Computed values

WFeCo4 in F-43m, No. 216; r²SCAN; density of states within about 0.4 eV of the Fermi level 1.102 states/eV per atom; spin polarisation near the Fermi level -48.68 %; largest spin moment on one atom 2.752 μB
Mg2PtCu3 in R-3m, No. 166; GGA-PBEsol; formation energy -0.36 eV per atom
SrPtSi2Ge in I4mm, No. 107; PET-OMAD-S (machine-learned potential); volume 18.8 Å³ per atom
aluminum nitride; vdW-DF-cx; electron effective mass 0.36 electron masses
AlGaSSe2 in Imm2, 1 + 1 superlattice; HSE; density 3.446 g/cm³; mean distance to the nearest neighbour 2.296 Å; lattice constant a 6.966 Å; lattice constant b 7.023 Å; lattice constant c 11.30 Å; mean distance from Ga to its 4 nearest neighbours 2.399 Å
Au2Ga in Pnma, No. 62; HSE; formation energy -0.14 eV per atom
CsAuS2 in P4/mbm, No. 127; sX-LDA; computed band gap 1.68 eV
Pt3PdCoNiSi6 in Pm, No. 6; LDA (remark: doubtful: it includes the strain energy of another functional's geometry); formation energy -0.61 eV per atom
AlGaTe2 in P4/nmm, 2 + 2 superlattice; GGA-PBEsol; density of states within about 0.4 eV of the Fermi level 0.409 states/eV per atom; shear modulus (Hill average) 25.19 GPa; Young's modulus (Hill average) 65.90 GPa; Poisson's ratio (Hill average) 0.308; longitudinal speed of sound in a polycrystal 3.891 km/s; transverse speed of sound in a polycrystal 2.050 km/s
AgSbSe in Pnma, No. 62; HSE; computed band gap 0.61 eV
ZnCdSb2P2 in Pm, 1 + 1 superlattice; MS0 (remark: doubtful: it includes the strain energy of another functional's geometry); formation energy 0.26 eV per atom
Ti2Pt2CuPdAu2 in P-4m2, No. 115, periodic 1/1 multilayer; SevenNet-l3i5 (machine-learned potential); shear modulus (Hill average) 41.04 GPa; Young's modulus (Hill average) 114.2 GPa; Poisson's ratio (Hill average) 0.392; longitudinal speed of sound in a polycrystal 4.070 km/s; transverse speed of sound in a polycrystal 1.717 km/s; elastic Debye temperature 231.1 K
TaNbV4 in F-43m, No. 216; revTPSS; density of states within about 0.4 eV of the Fermi level 1.351 states/eV per atom
MgP2 in I4122; MACE-MPA-0 (machine-learned potential); volume 21.5 Å³ per atom
ErIrSi3 in I4mm; BEEF-vdW; magnetic moment 0.49 μB per atom
LaYAl2O6 in P4/mmm, No. 123, periodic 1/1 multilayer; SevenNet-l3i5 (machine-learned potential); volume 10.7 Å³ per atom
Cs2BaSrSb2 in Pccm, No. 49, periodic 1/1 multilayer; HSE; formation energy -0.90 eV per atom
AlYAg2 in Fm-3m, No. 225; mBEEF; density of states within about 0.4 eV of the Fermi level 0.386 states/eV per atom
LaNiSnGe in Cmcm, No. 63; OFR2; density of states within about 0.4 eV of the Fermi level 0.436 states/eV per atom
boron monoselenide, 2D sheet, bilayer, 180° twist, Se on top of B; PET-MAD-S 1.6+D3(BJ) (machine-learned potential); binding energy of the two layers 0.346 J/m²
Y2Ni2Cu2ZnCd in Pc, 2 + 2 superlattice; r²SCAN; density 7.057 g/cm³; mean distance to the nearest neighbour 2.541 Å; lattice constant a 5.049 Å; lattice constant b 8.612 Å; lattice constant c 7.441 Å; β of the conventional cell 119.2 °
Nb6CoRh in P-4m2, No. 115, periodic 2/2 multilayer; SevenNet-0 (machine-learned potential); bulk modulus 201 GPa
FeCoZnSi in Pmma, No. 51, periodic 2/2 multilayer; MS1; magnetic moment 0.02 μB per atom
Ta2V in P4/mmm; HSE; density of states within about 0.4 eV of the Fermi level 1.180 states/eV per atom
Sc2AsBi in R-3m, No. 166; r²SCAN; density 6.554 g/cm³; mean distance to the nearest neighbour 2.822 Å; lattice constant a 4.026 Å; lattice constant c 20.24 Å; mean distance from Bi to its 6 nearest neighbours 2.984 Å
TaTiRu2 in Pccm, No. 49, periodic 2/2 multilayer; PET-MAD-S 1.6 (machine-learned potential); volume 15.4 Å³ per atom
LiCoIrSi in F-43m, No. 216, periodic 1/1 multilayer; SevenNet-0 (machine-learned potential); shear modulus (Hill average) 57.51 GPa; Young's modulus (Hill average) 156.4 GPa; highest zone-centre vibration of the computed cell 444.5 cm⁻¹; Poisson's ratio (Hill average) 0.359; longitudinal speed of sound in a polycrystal 5.050 km/s; transverse speed of sound in a polycrystal 2.365 km/s
TaCoNiSi3 in R3m, No. 160; r²SCAN; formation energy -0.42 eV per atom
TiNbC in P-3m1, 4 + 4 superlattice; GGA-PBEsol; volume 13.4 Å³ per atom
Pt2NiGa in I4/mmm, No. 139; GGA-PBEsol; density of states within about 0.4 eV of the Fermi level 0.996 states/eV per atom; spin polarisation near the Fermi level -22.38 %; shear modulus (Hill average) 74.25 GPa; Young's modulus (Hill average) 201.3 GPa; elastic constant C11 307.4 GPa; elastic constant C12 199.7 GPa
La2Au8InAg in P-4m2, No. 115, periodic 1/1 multilayer; PET-OMat-S (machine-learned potential); volume 21.3 Å³ per atom
Sn2SeS in P-1, No. 2, periodic 2/2 multilayer; r²SCAN+rVV10; electron effective mass 0.20 electron masses